Simulation summary

formula & system & theory & remark & E$_{ads}$ for reactive adsorption from the gas phase (negative if exothermic) [eV] \\
\hline
AlEt3 adsorbed on GaN(0001), with OH on three in four of the top Ga atoms and H2O on the rest & coverage 0.95 per nm², reacted: split into AlC4H11O (with OH from the surface, on O) and C2H5 (on Ga), 1 Al-C bond opened & rev-vdW-DF2//r²SCAN+rVV10 & not checked against measurements; the slab has an unscreened polarization field; counts from the monomer, though the vapour can be largely dimers; the surface is metastable, as it has a lower form; other products may be lower & -1.59 \\
SiH$_{3}$Cl precursor or reactant on an unpassivated monoclinic HfO$_{2}$(-111) surface & coverage 0.76 per nm², reacted: split into SiH3 (on O) and Cl (on Hf), 1 Si-Cl bond opened & HSE06-D3//r²SCAN+rVV10 & not checked against measurements; other products may be lower & -2.48 \\
OH on α-cristobalite SiO$_{2}$(101) with 4.9 Cl/nm² & coverage 0.61 per nm², reacted: its O on 1 Si, Cl came loose from the slab, and in the surface 1 Si-Cl bond opened & RPBE-D3//r²SCAN+rVV10 & not checked against measurements; other products may be lower & -1.22 \\
acetic acid adsorbed on bare α-Al2O3(1-102) & coverage 0.82 per nm², reacted: split into C2H3O2 (on Al) and H (on O), 1 O-H bond opened & ωB97M-V//r²SCAN+rVV10 & other products may be lower & -3.15 \\
XeF$_{2}$ on a Si(100)-(2×1) slab whose dimers each hold one NH$_{2}$ and one H, with all NH$_{2}$ on the same side of the row & coverage 0.85 per nm², reacted: split into Xe (unbound) and 2 × F (on Si), 2 Xe-F bonds opened & ωB97M-V//r²SCAN+rVV10 & not checked against measurements; other products may be lower & -7.44 \\
GaEt3 adsorbed on fluorinated β-Ga2O3(010), with 2.9 terminal F and 8.7 bridging F per nm² & coverage 0.73 per nm², reacted: split into GaC4H10 (on F) and C2H5 (on Ga), 1 Ga-C bond opened & rev-vdW-DF2//r²SCAN+rVV10 & not checked against measurements; the surface is metastable, as it has a lower form; other products may be lower & -2.74 \\
SiH$_{2}$Cl$_{2}$ on the (001) face of fluorinated monoclinic ZrO$_{2}$ with 7.5 bridging F/nm² & coverage 0.93 per nm², reacted: split into SiH2Cl (on O and Zr) and Cl (on Zr), 1 Si-Cl bond opened & HSE06-D3//r²SCAN+rVV10 & not checked against measurements; other products may be lower & -1.91 \\
ZnEt2 adsorbed on β-Si3N4(0001) with 6.0 Cl and 6.0 NH per nm² & coverage 0.67 per nm², reacted: split into ZnC2H5Cl (with Cl from the surface, unbound) and C2H5 (on Si), 1 Zn-C bond opened & HSE06-D3//r²SCAN+rVV10 & not checked against measurements; other products may be lower & -1.23 \\
Si(OEt)4 adsorbed on bare Ta(110) & coverage 0.81 per nm², reacted: split into SiC6H15O3 (on Ta) and C2H5O (on Ta), 1 Si-O bond opened & vdW-DF2 & the same calculation in r2SCAN+rVV10 missed its lab check; other products may be lower & -2.83 \\
SiH2Cl2 adsorbed on InP(100)-(2×2), ending in P dimers with one H each & coverage 0.72 per nm², reacted: split into SiH2Cl (on P) and Cl (on In), 1 Si-Cl bond opened & rev-vdW-DF2//r²SCAN+rVV10 & not checked against measurements; other products may be lower & -0.58 \\
GaMe3 adsorbed on GaAs(100)-(2×2), ending in As-S pairs & coverage 0.78 per nm², reacted: split into GaC2H6 (on As and S) and CH3 (on As), 1 Ga-C bond opened & rev-vdW-DF2//r²SCAN+rVV10 & not checked against measurements; other products may be lower & -1.82 \\
adsorbed N$_{2}$O on the Si$_{0.5}$Ge$_{0.5}$(100)-2×1 surface with singly Cl-terminated dimers (one Cl per dimer atom) & coverage 0.82 per nm², reacted: split into N2 (unbound) and O (on Si), 1 N-O bond opened & ωB97M-V//r²SCAN+rVV10 & not checked against measurements; one random arrangement of the alloy; other products may be lower & -4.91 \\